Simulation summary

HSE06 on r2SCAN geometries run on non-crystalline In-Ga oxide of metal composition In:Ga = 3:1, O atom (bonded to 3 In; 2.87 Å from the defect) at interstitial H (charge -1; as H on metal; nearest metals In at 1.8 Å, In at 2.0 Å, Ga at 3.3 Å, Ga at 3.4 Å and Ga at 3.5 Å) (remark: such values missed their lab check; a learned potential made the glass; usually not the lowest form at this charge; includes a lasting rearrangement of the glass) finished: nuclear quadrupole coupling constant C_Q of ¹⁷O = 4.70 MHz
HSE06-D3(BJ)//r2SCAN+rVV10 with a ωB97M-V cluster correction run on SiO₂(0001) (α-quartz, 9.7 geminal SiOH/nm²), etch step (*O)SiF3 + HCl(g) + H2O(g) → *OH + H2O(g) + SiClF3(g) (HCl breaking the last Si-O back bond, with H2O as the proton's relay; once the site has reacted with 1 HF), 1.44 nm² supercell (remark: r2SCAN+rVV10 missed its lab check on barriers; a proton is already shared or passed in the adsorbed state) finished: reaction barrier measured from the adsorbed initial state = 1.28 eV
RPBE//rev-vdW-DF2 run on surface step CuCl* + Si* → Cu* + SiCl* on the Cu(111) surface (remark: this method puts whole depositions too far uphill) finished: ΔE of reaction with adsorbates at infinite separation = -0.47 eV
DFT-r2SCAN run on HfO₂ in the polar orthorhombic Pca2_1 phase, (011) film, biaxial in-plane strain of 0% (remark: not checked against measurements) finished: mean static dielectric constant at fixed strain = 21.6, through-thickness static dielectric constant at fixed strain = 22.8, average ion-clamped dielectric constant ε_∞ = 4.71, clamped static relative permittivity along a (long axis) = 19.2, static dielectric constant along b at fixed strain = 23.7, ε_cc(0) at fixed strain, c being the polar axis = 22.0